Computed values

1. TbRu2Ge2 (I4/mmm), (001) surface, ending in half a plane of Tb over Ge: DFT (r2SCAN) Tb surface-atom displacement along the outward normal, referenced to the slab center -0.57 Å
2. orthorhombic Ge2S3 (Pnma, orthorhombic), substitutional P on the S site, 4c site (0.03, 0.25, 0.4), most favorable growth conditions for this defect: r²SCAN+rVV10 with HSE06 band edges (remark: further charges may be stable) defect formation energy ΔH_D,q (q = +1, E_F = E_V) 1.16 eV, defect formation energy ΔH_D,q (q = -1, E_F = E_V) 1.33 eV
3. ilmenite-type MgGeO3 (R-3), Ge vacancy, in the growth that favours it most: r²SCAN with HSE06 band edges defect formation energy ΔH_D,q (q = +1, E_F = E_V) 5.59 eV, defect formation energy ΔH_D,q (q = 0, E_F = E_V) 7.54 eV, defect formation energy ΔH_D,q (q = -3, E_F = E_V) 15.68 eV, defect formation energy ΔH_D,q (q = -4, E_F = E_V) 20.22 eV
4. 4H-SiC (P63mc), Ca on C's site, site 2b at 1/3 2/3 0.44: r²SCAN with HSE06 band edges ZPL (e⁻ capture at q = +3) 2.08 eV, structural relaxation energy after a defect of charge +3 captures an electron 0.15 eV, E_em (radiative e⁻ capture, initial charge +3) 1.93 eV, luminescence band width at 300 K for capture of an electron by the defect with charge +3 0.21 eV